Computed values

formula, space group, case, theory, result, experiment
Ni₂O₆W, P4₂/mnm, -, r2SCAN+U, energy of formation -1.4 eV per atom, -
MnO₂Zn, I4̄2d, -, r2SCAN+U, bulk modulus 134 GPa, -
AlAsO₄, Cmmm, -, r2SCAN+rVV10, bulk modulus 243 GPa, "AlAsO4 (trigonal, P3121): bulk modulus 36 GPa"
BiC₂CuO₆, Pbcn, -, r2SCAN+rVV10, net moment 0.0 μB per atom, -
B₄C₂Th, I4/mmm, without spin polarization, DFT-r2SCAN, volume 9 Å³ per atom, -
(103) BaFe₂Ge₂ surface, I4/mmm, -, DFT-r2SCAN, work function 3.5 eV, -
rock salt CaTe, -, -, r2SCAN+rVV10, bulk modulus 42 GPa, bulk modulus 41.8 GPa (rocksalt)
RhAs4, P21/c, -, r2SCAN+rVV10, volume 19 Å³ per atom, -
AsFMgSr, P4/nmm, "light: 450, lifetime: 1, gap: HSE06, bands: semilocal", AMSET (on r2SCAN's bands), mobility of electrons in the cell 33.6 cm²/(V s); mobility of holes in the cell 8.7 cm²/(V s), -
In₃S₆Sc, Pm, -, r2SCAN+rVV10, calculated band gap 1.7 eV, -
InMgN₃Si, P2₁, -, DFT-r2SCAN, calculated band gap 2.5 eV, -
LaN₆NbTa₂, Cm, -, DFT-r2SCAN, energy of formation -1.3 eV per atom, -
TlAcS2, P4/mmm, -, r2SCAN+rVV10, energy of formation -1.6 eV per atom, -
Ge₂IrO₆, P2₁/c, -, DFT-r2SCAN, energy of formation -1.5 eV per atom, -
(101̄3) GeLaLi surface, P6₃mc, -, DFT-r2SCAN, surface energy 1.0 J/m², -
Co₈In₅Rh₂Ti₅, R3̄m, -, DFT-r2SCAN, energy of formation -0.3 eV per atom, -